## Ru(cyclo[C(CH(CH2)(CH3))CHCHC(CH3)CHCH])(chd) adsorbed on Ru(10-15), chd: 1,3-cyclohexadiene
RPBE//rev-vdW-DF2 results
remark: the same calculation in rev-vdW-DF2 missed its lab check
formation energy (against Ru(s), CH4(g) and H2(g)): 17.10 eV